Calculated properties

amorphous In-Zn-O with In:Zn = 2:1, O atom (neighbours Zn at 1.92 Å (which has 3 O), Zn at 1.98 Å (4 O), In at 2.11 Å (5 O), In at 2.57 Å (5 O); 2.47 Å from the defect) at interstitial H (charge -1; as H on metal; nearest metals In at 1.7 Å, Zn at 1.8 Å, In at 2.1 Å, In at 3.3 Å and In at 3.4 Å)
functional: r2SCAN
remark: not checked against measurements; a learned potential made the glass; usually not the lowest form at this charge; without the cell's charged background, about 0.2 eV higher per unit of positive charge; with the core hole its sign may differ
initial-state contribution to the O 1s binding energy shift from the average over O atoms in the defect-free film: -0.14 eV
initial-state chemical shift of the O 1s XPS binding energy from the same atom's defect-free value: -0.66 eV